Simulation summary

Q: What does hybrid DFT (HSE06) give for ZnIn₂SnSb₄ (zinc indium tin antimonide) (I-42m, #121)?
A: The K_HSE06 is 45 GPa, the G_HSE06 is 25 GPa and the Young's modulus calculated with HSE06 is 64 GPa.

Task: estimate the DFT (r2SCAN) result for the (110) facet of Hf-Ni-Ga compound Hf₄NiGa (P4/mcc, #124).
Answer: specific surface energy 2.1 J m-2

Q: What does hybrid DFT (HSE06) give for MgCd₂Te₃ (magnesium cadmium telluride) (Cc, #9)?
A: The computed minimum direct energy gap is 2.15 eV and the computed E_g (with SOC) is 1.86 eV.

Task: estimate the PBEsol+DMFT at 600 K with a fixed double counting, paramagnetic result for L21 InMnNi₂.
Answer: gap in the paramagnetic DMFT spectral function 0.0 eV, largest equal-time local moment ⟨m_z²⟩^(1/2) from dynamical mean-field theory (DMFT) 3.80 Bohr magnetons and largest persistent on-site moment along one axis in the paramagnetic DMFT solution 3.67 Bohr magnetons